First-principles data

crystal; functional; remark; Cahill-Pohl minimum thermal conductivity at 300 K [W/(m K)]; Cahill-Pohl minimum thermal conductivity at high temperature [W/(m K)]; longitudinal speed of sound [km/s]; transverse speed of sound [km/s]
amorphous 40.8Nb₂O₅·25.4ZrO₂·33.8TeO₂; r²SCAN+rVV10; a learned potential made the glass; 0.80; 0.87; 4.38; 2.42
amorphous C67H33 at 2.518 g/cm³; r²SCAN+rVV10; "a learned potential made the glass; the glass is under strong stress"; 2.0; 5.3; 13.7; 8.05
amorphous 65ZnO·25GeO₂·10WO₃; r²SCAN+rVV10; a learned potential made the glass; 0.85; 0.93; 4.57; 2.30
amorphous 42.1In₂O₃·16.7Al₂O₃·25.4ZnO·15.9SnO₂; r²SCAN+rVV10; a learned potential made the glass; 0.97; 1.1; 5.25; 2.65
a-Si₀.₅La₀.₃₉Zr₀.₁₁O₁.₃₁₃N₀.₃₂₈; r²SCAN+rVV10; a learned potential made the glass; 0.92; 1.0; 5.18; 2.76
amorphous 30.7Nb₂O₅·49.7TiO₂·19.6SiO₂; r²SCAN+rVV10; a learned potential made the glass; 0.96; 1.1; 5.23; 2.85
amorphous As37Ga23S40; r²SCAN+rVV10; "a learned potential made the glass; its conductivities tend to be high"; 0.45; 0.47; 3.35; 1.86
a-(Al₂O₃)₀.₆₆(Y₂O₃)₀.₃₄; r²SCAN+rVV10; a learned potential made the glass; 1.2; 1.4; 6.55; 3.46